SrSc2SnO6 (R32) | PBEsol | lowest q = 0 optical phonon frequency ν_opt (minus sign if imaginary) -184.4 cm^-1
Sn2SiGeO8 (I-4) | MACE-MPA-0+D3(BJ) (machine-learned potential) | lowest q = 0 optical phonon frequency ν_opt (minus sign if imaginary) 99.87 cm^-1
Sc2BN3 (P-3m1) | SevenNet-l3i5 (machine-learned potential) | lowest q = 0 optical phonon frequency ν_opt (minus sign if imaginary) -835.7 cm^-1
MgSnO2 (P3m1) | PET-OMat-S (machine-learned potential) | lowest q = 0 optical phonon frequency ν_opt (minus sign if imaginary) 90.19 cm^-1
Y3ScIn4Ga4N12 (P3m1) | PET-MAD-S 1.6 (machine-learned potential) | lowest q = 0 optical phonon frequency ν_opt (minus sign if imaginary) 68.68 cm^-1
Ca3ZrCAs2 (P-6m2) | MACE-MPA-0 (machine-learned potential) | lowest q = 0 optical phonon frequency ν_opt (minus sign if imaginary) 55.81 cm^-1
NiAg3 (I4/mmm) | PBE | lowest q = 0 optical phonon frequency ν_opt (minus sign if imaginary) 108.4 cm^-1
2H-CuInO2 (P6_3/mmc), -1.2% biaxial strain in the (0001) plane | PBEsol | lowest q = 0 optical phonon frequency ν_opt (minus sign if imaginary) 36.53 cm^-1
Sr2TiGeO6 (Fm-3m) | SevenNet-l3i5 (machine-learned potential) | lowest q = 0 optical phonon frequency ν_opt (minus sign if imaginary) 56.49 cm^-1
LaLuSe3 (C2/m) | MACE-MPA-0 (machine-learned potential) (remark: doubtful: it relaxed to a cell whose proportions differ from the given one's by over 8%) | lowest q = 0 optical phonon frequency ν_opt (minus sign if imaginary) 41.08 cm^-1
alpha-Ta2C (P-3m1), +2.4% biaxial strain in the (0001) plane | LDA | lowest q = 0 optical phonon frequency ν_opt (minus sign if imaginary) 125.1 cm^-1
MgHfTa2O8 (P2) | MACE-MPA-0 (machine-learned potential) | lowest q = 0 optical phonon frequency ν_opt (minus sign if imaginary) 90.40 cm^-1
tetragonal PbTiO3 (P4mm) | PET-MAD-S 1.6 (machine-learned potential) | lowest q = 0 optical phonon frequency ν_opt (minus sign if imaginary) 94.28 cm^-1
ZrVSi2 (Pmn2_1) | LDA (remark: doubtful: differences from other cells or methods may come from unequal k-meshes, smearings or other settings) | lowest q = 0 optical phonon frequency ν_opt (minus sign if imaginary) 165.5 cm^-1
CaTiO3 (P4mm) | r2SCAN+D3(BJ)-ATM | lowest q = 0 optical phonon frequency ν_opt (minus sign if imaginary) 135.2 cm^-1 | average high-frequency dielectric constant 5.037 | long-wavelength index of refraction (isotropic average) 2.244 | n_e − n_o -0.103; vs experimental value: CaTiO3 (Pnma): electronic permittivity = 6 (square of refractive index); CaTiO3 (perovskite, Pnma): refractive index = 2.38 (at 589 nm, single value), size of the birefringence = 0.017 (at 589 nm)
Mn3PtCo2Sb3 (P3m1) | PET-OMat-S (machine-learned potential) | lowest q = 0 optical phonon frequency ν_opt (minus sign if imaginary) 61.85 cm^-1
La4SbBi3 (Pm-3m) | AM05 (remark: doubtful: the k-mesh, or the interpolation on it, may be too coarse) | lowest q = 0 optical phonon frequency ν_opt (minus sign if imaginary) 47.28 cm^-1
ZrSSe (P3m1), +2.4% uniaxial strain along [11-20] | optB88-vdW | lowest q = 0 optical phonon frequency ν_opt (minus sign if imaginary) 105.9 cm^-1
InBPAs (R3m) | revPBE | lowest q = 0 optical phonon frequency ν_opt (minus sign if imaginary) 72.54 cm^-1
In5Al2GaS8 (C2) | PET-OMat-S (machine-learned potential) | lowest q = 0 optical phonon frequency ν_opt (minus sign if imaginary) -25.05 cm^-1
SiS2 (P3_121) | PET-OMat-S+D3(BJ) (machine-learned potential) | lowest q = 0 optical phonon frequency ν_opt (minus sign if imaginary) 74.70 cm^-1
Ga3AlIn2N6 (P31m) | GFN1-xTB (tight binding) | lowest q = 0 optical phonon frequency ν_opt (minus sign if imaginary) 82.06 cm^-1
Se (P3121), +2% uniaxial strain along [0001], other dimensions held | optB88-vdW | lowest q = 0 optical phonon frequency ν_opt (minus sign if imaginary) 113.2 cm^-1
Ga3PAs2 (P3m1), -1.5% biaxial strain in the (0001) plane | GFN1-xTB (tight binding) | lowest q = 0 optical phonon frequency ν_opt (minus sign if imaginary) 45.93 cm^-1
wurtzite InP (P6_3mc), +1.6% uniaxial strain along [1-100] | SevenNet-l3i5 (machine-learned potential) | lowest q = 0 optical phonon frequency ν_opt (minus sign if imaginary) 66.04 cm^-1
MgGeN2 (P3m1) | PBEsol+D3(BJ) | lowest q = 0 optical phonon frequency ν_opt (minus sign if imaginary) 148.6 cm^-1
Mg2GeSiO6 (R3) | MACE-MPA-0+D3(BJ) (machine-learned potential) | lowest q = 0 optical phonon frequency ν_opt (minus sign if imaginary) 236.7 cm^-1
CdAl2SnO6 (P-3m1) | r2SCAN+D3(BJ) | lowest q = 0 optical phonon frequency ν_opt (minus sign if imaginary) 56.83 cm^-1
AgFeMnO4 (Imma) | PET-OMat-S (machine-learned potential) (remark: not the ground state) | lowest q = 0 optical phonon frequency ν_opt (minus sign if imaginary) 84.55 cm^-1
HfNbO4 (Pmn2_1) | MACE-MPA-0 (machine-learned potential) | lowest q = 0 optical phonon frequency ν_opt (minus sign if imaginary) 16.93 cm^-1
GaAs, +3% uniaxial strain along [110] | PBE | lowest q = 0 optical phonon frequency ν_opt (minus sign if imaginary) 239.9 cm^-1
HgTe (F-43m), +0.8% uniaxial strain along [001] | MACE-MPA-0+D3(BJ) (machine-learned potential) | lowest q = 0 optical phonon frequency ν_opt (minus sign if imaginary) 105.1 cm^-1